compound & case & functional & remark & result \\
\hline
reaction Hacac* → acac* + H* on Si-terminated IrSi(011) (axes b < a < c) & Hacac: acetylacetone (enol), acac: acetylacetonate & r2SCAN+rVV10//rev-vdW-DF2 & the same calculation in rev-vdW-DF2 missed its lab check & intrinsic activation energy of the surface step, from the adsorbed reactant 0.21 eV; saddle-point energy with respect to the gaseous reactant -1.93 eV \\
ZrO2 in the antipolar Pbca structure with a cation-site Ge doping level of 6.25% & polar-phase (001) in-plane lattice, ε_∥ = 0%, this phase in its lowest-energy epitaxial orientation, single quasirandom Zr30Ge2O64 supercell & DFT (LDA) & not checked against measurements & shortest pseudocubic lattice parameter 4.965 Å; pseudocubic lattice parameter b_pc, with a_pc ≤ b_pc ≤ c_pc 4.998 Å; longest pseudocubic lattice parameter 5.228 Å \\
non-crystalline Si3N4 with 4.3 surface NH2 and 4.3 surface NH per square nanometer & reaction N-H* + Hf(NMe2)4 → N-Hf(NMe2)3* + HNMe2 (Hf(NMe2)4 = tetrakis(dimethylamido)hafnium) at a full inhibitor layer of trichloro(propyl)silane (bound by Si(nPr)Cl3 + H* → SiC3H7Cl2* + HCl; 2.6 per nm²), less one molecule per cell,, 10 Pa gas pressure, 1.16 nm² cell & transition-state theory on optB88-vdW//r2SCAN+rVV10 & not checked against measurements; its edge-sharing tetrahedra may be unusually reactive; one patch of a glass that a learned potential made; the slab has a lower form; with estimated vibrations & log10 of the net turnover frequency in s⁻¹ at 150 °C, neglecting competing reactions -11.8; log10 of the net turnover frequency in s⁻¹ at 250 °C, neglecting competing reactions -10.9; log10 of the net turnover frequency in s⁻¹ at 350 °C, neglecting competing reactions -10.2 \\
reaction Pt(CO)3(NH3)(g) + e⁻ → Pt(CO)3⁺(g) + NH3(g) + 2e⁻ & - & B2GP-PLYP-D3(BJ)//ωB97X-D3(BJ) & not checked against measurements & 0 K thermochemical limit for the reaction 8.94 eV \\
gaseous Sn(OH)2 & name: dihydroxotin & ωB97X-D3(BJ) & - & q_Hirshfeld(Sn) 0.51 e; algebraically smallest sum of Hirshfeld atomic charges over one hydroxo ligand -0.26 e; most positive Hirshfeld (stockholder) charge on a coordinated OH group -0.25 e \\
o-Hf0.5Zr0.5O2 layer with TiN(111) contacts on both sides and a surplus of 5.6 O atoms per nm² & Ti atom (bonded to 5 N at 2.05 to 2.16 Å and 1 O at 2.24 Å; bonded to the added O; 2.3 Å into the electrode from the electrode's outer plane that the polarization points towards) at O on N's site (1.1 Å into the electrode from the electrode's outer plane that the polarization points towards) in a stack & PBEsol ΔSCF on r2SCAN geometries & atoms' shifts narrowly missed their lab check; one small model of the interface; the oxide has a head-to-head domain wall & Ti 2p chemical shift relative to the same atom in the absence of the defect 0.08 eV; initial-state contribution to the Ti 2p core-level shift relative to the same atom without the defect 0.14 eV; core-hole screening contribution to the Ti 2p shift with respect to the same atom in the absence of the defect -0.06 eV \\
Rh_5 cluster adsorbed on Pt(111) & prior to any reaction with the substrate & DFT-PBEsol & the same calculation in r2SCAN+rVV10 missed its lab check & energy of the heaped or upright form less the flat-lying form 0.72 eV \\
zinc blende Al0.75Sc0.25N with In on 4.17% of the cation sites & stress-free, one quasi-random Al34Sc12In2N48 cell & r2SCAN+rVV10 & - & ECN of Al 4.0; mean bond length at Al sites 1.908 Å; ECN of Sc 4.0; mean bond length at Sc sites 2.068 Å; ECN of In 4.0; mean bond length at In sites 2.126 Å \\
porous organosilicate glass (SiCOH) with two methyl groups to three Si (modelled as Si27C18O45H54) & one HF molecule & transition-state theory on rev-vdW-DF2 on r2SCAN+rVV10 geometries & not checked against measurements; the glass is a bond-switching model; may hold only below about 10^4 Pa; uncertain by an order of magnitude or more; a real film may be far more permeable; in some cells the top is approximate, as no saddle converged, or a lower path may be missing, or one of the path's saddles is unconfirmed, so the barrier may be too low & lg P at 25 °C (permeability P in mol/(m·s·Pa), dilute permeant, median over 5 cells) -11.1 \\
Sb incorporated in place of trivalent Si (bonded to three Si) near the interface of the HfO2/Si(001) stack & interface 2 (lower Si(001) face in contact with HfO2), 0.7 Å into the Si & DFT-r2SCAN & one site in one model; shallow levels aren't counted & stable defect charge state q from VBM to CBM of Si 0.00 e \\
gas-phase reaction [Sn(NH2)2]2 → 2 Sn(NH2)2 & - & a collision-limit estimate on CCSD(T)//PBE0-D3(BJ) & not checked against measurements & maximum possible log10 k∞ at 200 °C, k∞ in s⁻¹ 3.9; maximum possible log10 k∞ at 300 °C, k∞ in s⁻¹ 6.7; maximum possible log10 k∞ at 400 °C, k∞ in s⁻¹ 8.6 \\
the gas-phase protolysis MoO2I2 + N2H4 → MoO2(NH2NH)I + HI & - & transition-state theory with Eckart tunneling on ωB97M-V//ωB97X-D3(BJ) & this method missed its lab check on rates & log10 of the reaction efficiency k/k_coll at 100 °C in the high-pressure limit -5.9; log10 of the reaction efficiency k/k_coll at 200 °C in the high-pressure limit -5.9; log10 of the reaction efficiency k/k_coll at 300 °C in the high-pressure limit -6.0; log10 of the reaction efficiency k/k_coll at 400 °C in the high-pressure limit -5.9 \\